DFT results

We ran HSE06@PBE on ordered Ge₁.₅Si₁.₅N₄ [P-6] (biaxial ε_∥ = +1%, (0001) plane) and found that its calculated energy gap is 4.2 eV.

We ran PBEsol+D3 on ordered CdS₀.₂₅Te₀.₇₅ [Pmm2] and found that its v_t (polycrystal) is 1.450 km s⁻¹ and its elastic Debye temperature θ_D is 155.6 K.